Computed values

compound  symmetry  case  functional  remark  result
tetragonal intermetallic MnFeNi6  P4/mmm  with -2% equibiaxial strain applied parallel to (001)  vdW-DF  -  density of states N(E) averaged over approximately EF ± 0.4 eV 0.863 states/eV per atom; spin polarization P close to the Fermi level -33.91 %; largest local spin magnetic moment μ_spin 3.379 Bohr magnetons
HfSnSe4 (hafnium tin selenide)  -  point defect In_{Sn} in a sheet, x_In = 25%  rSCAN  -  density of states N(E) averaged over approximately EF ± 0.4 eV 0.298 states/eV per atom
SiGe  Iba2  As substituting for Si, 12.5% As  PBEsol  -  density of states N(E) averaged over approximately EF ± 0.4 eV 0.264 states/eV per atom
ZrTi2N3  P-3m1  Hf substituting for Zr, 1 in 4  PBEsol  -  density of states N(E) averaged over approximately EF ± 0.4 eV 0.368 states/eV per atom
AgBiBa6N2  P-6m2  -  PBEsol  doubtful  density of states N(E) averaged over approximately EF ± 0.4 eV 0.563 states/eV per atom
ScVBr6  P-31m  Ti substituting for Sc, 1 in 6  r²SCAN  doubtful  density of states N(E) averaged over approximately EF ± 0.4 eV 0.381 states/eV per atom; spin polarization P close to the Fermi level 99.26 %
R8 germanium  R-3  point defect P_{Ge} (site 2 of 2), 1 out of 32  PBEsol  -  density of states N(E) averaged over approximately EF ± 0.4 eV 0.201 states/eV per atom
hexagonal WMo3C4 (tungsten molybdenum carbide)  P-6m2  point defect P_{C} (next to 6 Mo), 1 out of 12  PBE  -  density of states N(E) averaged over approximately EF ± 0.4 eV 0.202 states/eV per atom
TaMoS2Se2  R3m  neutral Ta-on-Mo antisite, 24-atom cell  PBE+D3(BJ)  -  density of states N(E) averaged over approximately EF ± 0.4 eV 0.463 states/eV per atom
orthorhombic Sc3CuAu2Si3 (scandium copper gold silicide)  Amm2  -  PBE  -  density of states N(E) averaged over approximately EF ± 0.4 eV 0.266 states/eV per atom; mixing enthalpy with respect to P31m ScCuSi and P31m ScAuSi -5.050 meV/atom
triclinic Nb2Ta2As3P  P1  -  LAK  -  density of states N(E) averaged over approximately EF ± 0.4 eV 0.190 states/eV per atom
hexagonal ZrSSe  P-6m2  neutral point defect v_{Se}, supercell of 24 atoms  LDA  -  density of states N(E) averaged over approximately EF ± 0.4 eV 0.411 states/eV per atom